DFT results

According to r2SCAN, the (102) surface of LaCuGeO (P4/nmm) (remark: on (102), nearest to O) has a barrier to splitting gaseous NH3 in r2SCAN of 0.13 eV, a barrier to splitting adsorbed NH3 in r2SCAN of 0.91 eV and a transition-state energy for splitting NH3 in r2SCAN of 0.13 eV.
According to r2SCAN+rVV10, the (10-3) surface of Li₉RhPt₆Al₂₀ (C2/m) has a surface energy of 1.32 J/m2.